DFT results

[HSE06] interface-adjacent O interstitial in the Al2SiO5/GaN(0001) heterostructure, 0.0 Å into the amorphous Al2SiO5 from interface 2, the N face, (000-1), of GaN against Al2SiO5, bonded to 1 Al + 3 Ga at charge +2, bonded to 1 Ga + 2 Si at charge -2 (remark: one site in one model; a metastable level; this method missed its lab check): (-1/-2) charge transition level above the VBM of amorphous Al2SiO5 = 3.23 eV, separation between the amorphous Al2SiO5 conduction-band edge and the -1/-2 trap level, EC − Et = 2.49 eV
[PBE0-D4//rev-vdW-DF2] solid In2(C8H18As)2(Et)4 (C8H18As has SMILES CC(C)(C)[As-]C(C)(C)C), crystalline molecular solid, P2/c symmetry, primitive-cell Z = 2 (remark: the same calculation in rev-vdW-DF2 missed its lab check on differences between like compounds; melting and decomposition are ignored; this method overstates metal-organics' vapor pressures, on average over tenfold): log10 vapour pressure (Pa) at 25 °C = -3.2, log10 vapour pressure (Pa) at 150 °C = 3.2, log10 vapour pressure (Pa) at 200 °C = 4.8, log10 vapour pressure (Pa) at 250 °C = 6.1, temperature at which the vapour pressure of the solid reaches 1 Torr = 394 K
[r²SCAN] CoAl (Pm-3m, #221), interstitial P diffusion (remark: not checked against measurements; run without spin, though r2SCAN would give the crystal moments; the small cell strains the interstitial, raising its energy; the small cell strains the saddle, raising its energy): Em (3D diffusion, without ZPE) = 0.21 eV, ZPE-corrected migration barrier for 3D diffusion = 0.19 eV
[r2SCAN on r2SCAN+rVV10 geometries] uncovered (110) face of tungsten, surface W atom (bonded to 10 W, and to C and Al of the adsorbate; 0.1 Å above the adsorbate-free surface's top heavy atom) beside the adsorbed product of the step AlMe* → Al* + Me* (earlier: AlMe3 monomer dissociates at its bond to Me, then the fragment gives Me to the face), θ = 0.88 nm⁻² (remark: the product may have lower forms): ground-state partial charge on W from Bader analysis = 0.13 e, Bader charge of W with the core hole (hole charge included) = -0.47 e
[PBEsol on r2SCAN+rVV10 geometries] substitutional magnesium at the Hf site in the 180° polarization domain wall lying on (100) in Pca2_1 HfO2, opposite tetragonal pattern on the two sides of the wall, polar layers matched, in the -2 charge state, at (0, 0, 0) of the non-polar parent cell, 51 Å² wall area per defect, oxygen crosses the cation plane during wall motion (remark: not checked against measurements; uncorrected for its images' field, which can attract the wall): activation energy for the domain wall to step through the defect (easier direction) = 0.028 eV, Ea for the wall step through the defect, harder direction = 0.499 eV, maximum cumulative energy rise as the domain wall passes the defect, easier direction = 0.431 eV, highest overall energy barrier for domain-wall motion past the defect in the harder direction = 0.499 eV
[HSE06 on r2SCAN geometries] amorphous In-Zn-O with In:Zn = 1:3, O atom (bonded to 1 In and 2 Zn; to 1 In and 3 Zn without the defect; 3.00 Å from the defect) at an O vacancy holding two H (charge +2; as one H on metal and a hydroxyl; the missing O was bonded to 1 In and 3 Zn; nearest metals In at 1.9 Å, Zn at 2.2 Å, Zn at 2.2 Å, Zn at 2.3 Å and In at 3.3 Å) (remark: such values missed their lab check; a learned potential made the glass): ¹⁷O C_Q = 4.54 MHz
[LAK on r2SCAN geometries] amorphous In-Zn-O with In:Zn = 1:1, O atom (bonded to 4 In at 2.05 to 2.35 Å), melt-quench model no. 6, without defects (remark: such values missed their lab check; a learned potential made the glass): ¹⁷O C_Q = 1.79 MHz
[r²SCAN] amorphous In-Ga-O with In:Ga = 2:1, In atom (bonded to 6 O; 2.51 Å from the defect) at interstitial H (charge +1; as a hydroxyl; nearest metals In at 2.5 Å, In at 2.5 Å, In at 2.6 Å, In at 2.9 Å and Ga at 3.0 Å) (remark: not checked against measurements; a learned potential made the glass; without the cell's charged background, about 0.2 eV higher per unit of positive charge; with the core hole its sign may differ): In 1s BE shift (initial state only) vs. mean In BE of the defect-free film = 0.05 eV, In 1s binding energy shift in the initial-state approximation, relative to the same atom without the defect = 0.12 eV
[rev-vdW-DF2//r2SCAN+rVV10] (000-1) face of 4H-SiC with a monolayer of F, one on each top C atom, etch step (*Si)3CF + F(g) → (*Si)2CF2 + *Si• (F• breaking the C-Si back bond, from the C side), surface area of 0.98 nm² per cell (remark: not checked against measurements; on the hexagonally stacked one of this polytype's two terraces): E_ads before reaction (negative = bound) = -0.26 eV
[r²SCAN] amorphous In-Zn-O with In:Zn = 1:2, In atom (bonded to 5 O; 3.10 Å from the defect) at an O vacancy with one H 2.4 Å away (charge -1; as H on metal; the missing O was bonded to 2 In and 2 Zn; the metals nearest to the vacant site are In at 1.8 Å, Zn at 2.2 Å, In at 2.4 Å, Zn at 2.4 Å and Zn at 3.5 Å) (remark: not checked against measurements; a learned potential made the glass; it may ionize in a larger cell; metals trap two of the electrons, and in HSE06 such forms are almost never as stable as charge +1; without the cell's charged background, about 0.2 eV higher per unit of positive charge; with the core hole its sign may differ): In 1s BE shift (initial state only) vs. mean In BE of the defect-free film = 0.09 eV, In 1s binding energy shift in the initial-state approximation, relative to the same atom without the defect = -0.05 eV
[rev-vdW-DF2//r2SCAN+rVV10] F-terminated Ge(100)-(2×1) (one F per dimer atom), etch step (*Ge)2GeF2 + HCl(g) → (*Ge)GeClF2 + *GeH (HCl breaking the Ge-Ge back bond; once the site has reacted with 1 F2), simulation cell of 1.28 nm² (remark: not checked against measurements): adsorption energy E_ads before reaction (negative = exothermic) = -0.27 eV, reaction energy from separated reactants to product = -0.06 eV
[BEEF-vdW on rev-vdW-DF2 geometries] clean Ir(111) single-crystal surface, ordered monolayer of the thiol C11H22S (R-SH → RS* + ½ H2, R = undec-10-enyl), molecular coverage 3.93 nm⁻², 1 per periodic cell (remark: this kind of calculation missed its lab check; such changes were mostly too negative): work function shift ΔΦ on coating = -1.55 eV
[RPBE//rev-vdW-DF2] reaction TiCpCl3* → TiCpCl2* + Cl* on Si-terminated C54-TiSi2(111) precovered with 17.6 Ti per nm², in-plane cell area 1.36 nm² (remark: it binds differently on the clean surface): change in apparent activation energy relative to the clean surface, both measured from the gas phase = -3.87 eV
[r2SCAN+rVV10//rev-vdW-DF2] reaction SiHCl3* → SiCl3* + H* on Si-terminated MnP-type RhSi(011) (axes b < a < c) precovered with 3.8 CH2CHCH2 per nm², in-plane cell area 1.58 nm² (remark: the same calculation in rev-vdW-DF2 missed its lab check on clean surfaces' barriers; the layer has a lower arrangement that the search missed; the layer rearranges into a higher form than its reference, and a lower one may exist; any barrier to entering the layer is left out; further bonds break past the saddle): transition-state energy referenced to the vapor-phase reactant = 0.04 eV
[r2SCAN+rVV10] hexagonal La2O3(0001) hydroxylated to 10.0 OH groups per nm², band of the O-H stretch of OH bonded to three La (7 modes per cell), in-plane cell area of 1.2 nm² (remark: such values missed their lab check in r2SCAN+rVV10; one of several forms of this termination): intensity-weighted band centre (harmonic) = 3795 cm⁻¹, Morse-corrected vibrational frequency = 3607 cm⁻¹, harmonic wavenumber after deuteration (H → D) = 2762 cm⁻¹
[PBE0-D3(BJ) on r2SCAN+rVV10 geometries] P-doped amorphous SiO2 (PSG) with eight Si atoms for every P atom (simulation cell Si32P4O74), reaction P-O + CH3OH → P-OCH3 + H-O of one molecule with one P-O bond, minimum from a search over such bonds (remark: the same calculation in r2SCAN+rVV10 missed its lab check on reaction energies; the glass is a bond-switching model): reaction energy relative to the gas-phase molecule and the pristine glass (negative = exothermic) = -0.81 eV